Computed values

Compound, System, Theory, Remark, Result
C interstitial near the amorphous HfO2/amorphous InGaZn4O7 interface, "1.7 Å into amorphous InGaZn4O7 from interface 2, bonded to 3 O at charge +4 and to 2 O + 1 Zn at charge +2", DFT (r2SCAN), one site in one model; one charge is only metastable; not converged with the cell's size; the same calculation in HSE06 missed its lab check, +4/+2 trap level above the valence band edge of amorphous InGaZn4O7 2.49 eV
O interstitial near the amorphous Al2O3/amorphous InGaZn4O7 interface, "within amorphous Al2O3, 0.1 Å off interface 1, attached to 2 O in charge state q = +2, to 2 Al and 3 Zn in charge state q = -2", HISS, one site in one model; a metastable level in HSE06; its depth differs with its charge; the same calculation in HSE06 missed its lab check, +2/+1 trap level above the valence band edge of amorphous InGaZn4O7 1.13 eV